First-principles data

Task: estimate the r2SCAN+rVV10 result for a two-dimensional crystal of r-boron nitride [#160] (3 layers) (remark: doubtful).
Answer: ionization potential 6.11 eV